With rev-vdW-DF2, we obtain for Mo2STe3 (space group P3m1) (+2% (0001) biaxial strain) a strain energy per atom of 9.360 meV/atom and an avg. in-plane stress (+ = tension) of 3.165 GPa.

Calculations on Mo3Hf2 (space group R-3m) with HSE03 yield an average volume per atom of 17.6 Å³/atom.

With DFT-PBEsol, we obtain for Ca3Nb2O8 (space group R-3m) (remark: doubtful) a hole effective mass mh* harmonically averaged over directions of 1.847 m_0.

With DFT-r2SCAN, we obtain for Mg3YLu2Co2Au (space group Amm2) a density of 7.679 g/cm³, an average nearest-neighbor distance of 2.767 Å, a cell length a of 3.967 Å, a lattice parameter b of 12.51 Å, a unit-cell edge length c of 7.203 Å and a Co-site bond length averaged over the 9 nearest neighbours of 2.868 Å.

With SevenNet-l3i5+D3(BJ) (machine-learned potential), we obtain for ZnLi2GeS4 (space group Ama2) a B0 of 51 GPa.

Calculations on Pt2CoTi3Si3 (space group P3m1) (under biaxial strain of +2% in the (0001) plane, other dimensions fixed) with DFT-PBEsol yield an electronic DOS in a window of about ±0.2 eV centered on the Fermi energy of 0.597 states/eV per atom, a strain energy per atom of 12.36 meV/atom and an avg. in-plane stress (+ = tension) of 6.157 GPa.

Calculations on CuAg (space group P4/mmm) with DFT-PBEsol yield an electronic DOS in a window of about ±0.2 eV centered on the Fermi energy of 0.287 states/eV per atom, a Fermi velocity averaged over the Fermi surface of 10.01 10⁵ m/s, a modulus of rigidity (Hill average) of 43.22 GPa, a Young's modulus E in the Hill approximation of 117.4 GPa, a stiffness matrix element C11 of 210.8 GPa and a stiffness matrix element C12 of 85.87 GPa.

Calculations on Ta2Zr2CN3 (space group Imm2) with r2SCAN-L yield a theoretical electronic band gap of 0.00 eV.

With MACE-MPA-0 (machine-learned potential), we obtain for Sc2MgN (space group P63/mmc) (-3% (0001) biaxial strain) a strain energy per atom of 20.56 meV/atom and an avg. in-plane stress (+ = tension) of -6.355 GPa.

With DFT-HSE06, we obtain for IrNbSi (space group Pnma) an electronic DOS in a window of about ±0.4 eV centered on the Fermi energy of 0.207 states/eV per atom, a modulus of rigidity (Hill average) of 143.7 GPa, a Young's modulus E in the Hill approximation of 366.9 GPa, a VRH Poisson's ratio of 0.276, a polycrystalline longitudinal elastic wave velocity vl of 6.262 km/s and a transverse wave speed cT in a polycrystalline solid of 3.482 km/s.

With DFT-HSE06, we obtain for BiFe2CaO6 (space group R3) (collinear AFM, moments changing sign from one (0001) plane to the next) a theoretical electronic band gap of 0.00 eV.

Calculations on A15 PdV3 with DFT-r2SCAN yield an E_f of -0.15 eV per atom.

Calculations on Ga5Fe2Ba (space group Immm) with DFT-PBEsol yield a polycrystalline longitudinal elastic wave velocity vl of 4.065 km/s, a transverse wave speed cT in a polycrystalline solid of 2.329 km/s and an elastic Debye temperature θD of 293.1 K.

Calculations on Nb2Zr2Si3 (space group C2/m) with DFT-PBEsol yield a theoretical electronic band gap of 0.00 eV.

With PET-OMat-S (machine-learned potential), we obtain for Ta2PtSi2 (space group Immm) an E_f of -0.59 eV per atom.

Calculations on Ca2CdAuZn4 (space group Pm) with PET-MAD-S 1.6 (machine-learned potential) yield a lowest optical-branch frequency at the BZ center (negative for an imaginary mode) of 50.73 1/cm.